At the DFT-PBEsol level, tetragonal lithium magnesium cadmium antimonide (Li2MgCdSb2) (P-4m2) shows an elastic Debye temperature of 270.1 K.
According to DFT-PBEsol, hexagonal strontium palladium arsenide (SrPdAs) (P-6m2) (lattice parameters set to BaPdAs values) has an elastic Debye temperature of 231.5 K.